Calculated properties

Within hybrid DFT (HSE06), SrCaPb2Te4 [Imma, No. 74] (62% unlike-species pairs, Imma ordering) is found to have a formation energy of -1.16 eV/atom.

Within PET-OMat-S (machine-learned potential), Cd2Hg5S7 [R3m, No. 160] is found to have a lowest optical phonon at the zone centre (negative if imaginary) of 17.41 cm⁻¹.

Within DFT (r2SCAN), In4HgTe3 [P2/c] is found to have a lattice constant a of 7.682 Å, a lattice constant b of 8.806 Å, a lattice constant c of 7.543 Å, a density of 7.183 g/cm³, a mean distance to the nearest neighbour of 3.075 Å and a β of the conventional cell of 109.1 °.

ScPd8 [I4/mmm, No. 139] was studied in PBEsol+DMFT, where its largest lasting moment of a d shell in the paramagnet equals 0.063 μB, its largest instantaneous moment of a d shell equals 0.677 μB and its mass enhancement of the quasiparticles equals 1.112.